Computed values

Calculations on Hf2ZrTiS8 (Pm) with r2SCAN+D3(BJ) (remark: doubtful) yield a me* of 0.80 m₀. Calculations on KRhSe2 (P-3m1) with hybrid DFT (HSE06) yield an enthalpy of formation of -0.93 eV per atom. With MS1, we obtain for a neutral Mg-on-Sn antisite (site 1 of 2) in MgPb3Sn2Se6 (P3m1) (36-atom cell, from the pure elements) (remark: doubtful: it includes the strain energy of another functional's geometry) a defect formation enthalpy ΔHf of -1.72 eV. With BLYP, we obtain for the (100) surface plane of Pb5SSe3Te (I4mm) (4.3 Å film) a computed band gap of 1.44 eV. With r2SCAN+rVV10, we obtain for the (110) surface plane of RuIrO4 (I4_1md) (4.5 Å film) an electron work function of 5.84 eV. Calculations on the (11-20) surface plane of Ni2CuAl4 (R3m) (4.1 Å film) with hybrid DFT (HSE06) (remark: doubtful: the k-mesh, or the interpolation on it, may be too coarse) yield a density of states within about 0.2 eV of the Fermi energy of 0.381 states/eV per atom. With r2SCAN+SOC, we obtain for the (001) surface plane of V11Ir (Immm) (12.5 Å film) a density of states within about 0.2 eV of the Fermi energy of 1.160 states/eV per atom. With MS0, we obtain for Sr2Bi3 (Immm) a density of states within about 0.2 eV of the Fermi energy of 0.467 states/eV per atom. Calculations on a neutral zinc vacancy (V(Zn)) in Zn2Sn2P3Sb (C2) (32-atom cell) with DFT (r2SCAN) yield a computed largest gap near EF of 0.306 eV and a computed E_LUMO − E_HOMO of 0.306 eV. Calculations on Ti substituting for Nb in NbIr (P4/mmm) (1 in 16) with DFT (PBEsol) yield a density of states within about 0.4 eV of the Fermi energy of 0.847 states/eV per atom. Calculations on Pt2BiTe3 (P-3m1) with hybrid DFT (HSE06) yield a density of states within about 0.4 eV of the Fermi energy of 0.319 states/eV per atom. With r2SCAN+rVV10, we obtain for a mercury dopant on a thallium site (Hg(Tl)) (site 2 of 2) in Tl2O (R-3m) (1 in 16) a lattice constant a of 3.528 Å, a length of lattice vector c of 36.83 Å, a ⟨dNN⟩ (dopant site, 3-fold coordination) of 2.880 Å and a relative change in volume per atom of -2.231 %. With hybrid DFT (HSE06), we obtain for the (110) surface plane of Nb5W3 (P4/mmm) (9.1 Å film) an electron work function of 4.65 eV. With DFT (PBEsol), we obtain for a neutral cadmium vacancy (V(Cd)) (site 3 of 4) in Cd2SSe (Cm) (32-atom cell, from the pure elements) a defect formation enthalpy ΔHf of 3.58 eV. Calculations on a tungsten dopant on a tin site (W(Sn)) in RuSn2 (I4/mcm) (25% W) with HSEsol+SOC yield a density of states within about 0.4 eV of the Fermi energy of 0.414 states/eV per atom. Calculations on a sheet of Hf3S2SeTe3 (R3) (4 layers) with rVV10 yield an energy of cleavage of 0.41 J/m2. Calculations on BaSrIn4P4 (P2/m) with PET-MAD-S 1.6 (machine-learned potential) yield an atomic volume of 27.3 Å^3/atom. Calculations on RbSnTe2S (P-1) with DFT (LDA) yield a computed band gap of 0.77 eV. Calculations on a neutral Zr interstitial in Zr2Pt3PdSi4 (P-4m2) (40-atom cell, from the pure elements) with r2SCAN+rVV10 yield a defect formation enthalpy ΔHf of 4.34 eV. With DFT (r2SCAN), we obtain for TiHfCN (P4/mmm) an enthalpy of formation of -1.58 eV per atom. Calculations on La2S2Po (P-3m1) with SOGGA yield a single-crystal elastic constant C13 of 40.75 GPa, a single-crystal elastic constant C33 of 79.56 GPa, a single-crystal elastic constant C44 of 34.93 GPa and a ν (Hill average) of 0.315. With DFT (r2SCAN), we obtain for Hf2InAl (P4/mmm) an atomic volume of 19.9 Å^3/atom. Calculations on a neutral zirconium vacancy (V(Zr)) (site 3 of 3) in Zr3TiAs4 (P3m1) (32-atom cell, from the pure elements) with DFT (PBEsol) yield a defect formation enthalpy ΔHf of 3.27 eV. With DFT (PBEsol), we obtain for ScHfZn2 (P4/mmm) a single-crystal elastic constant C13 of 89.54 GPa, a single-crystal elastic constant C33 of 129.1 GPa, a single-crystal elastic constant C44 of 79.93 GPa, a ν (Hill average) of 0.302, an aggregate compressional wave velocity VP of 4.445 km s⁻¹ and an isotropic aggregate VS of 2.366 km s⁻¹. Calculations on BiSb5Te9 (P3m1) with r2SCAN+D3(BJ) yield a lattice constant a of 4.295 Å and a length of lattice vector c of 31.08 Å. With DFT (PBEsol), we obtain for Fe5Ni3B4 (Amm2) a net spin moment of 0.72 μB/atom. With vdW-DF-cx, we obtain for a bismuth dopant on a tin site (Bi(Sn)) in PtPd9Sn2 (P4/mmm) (1 in 4) a density of states within about 0.4 eV of the Fermi energy of 0.958 states/eV per atom. With hybrid DFT (HSE06), we obtain for Ti4CoZn3 (P4/mmm) a density of states within about 0.2 eV of the Fermi energy of 0.445 states/eV per atom. Calculations on LaHCl2 (R3m) with HSE06+D3 yield a lattice constant a of 4.029 Å, a length of lattice vector c of 19.75 Å, a mass density of 3.782 g/cc, a mean nearest-neighbor separation of 2.623 Å and a mean interlayer distance of 6.583 Å. Calculations on an antimony dopant on a germanium site (Sb(Ge)) (8-fold site) in Ca2ScPd4Ge3 (P-4m2) (6.67% Sb) with HSEsol yield a density of states within about 0.4 eV of the Fermi energy of 0.401 states/eV per atom. With hybrid DFT (HSE06), we obtain for a sulfur dopant on a bromine site (S(Br)) (next to 3 Pb) in a sheet of CaPb2Br6 (1 in 18) an IP of 7.41 eV. With r2SCAN+D3(BJ)-ATM, we obtain for the (001) surface plane of K2CdGeSe4 (I-42m) (16.9 Å film) an E_surf of 0.87 J/m2.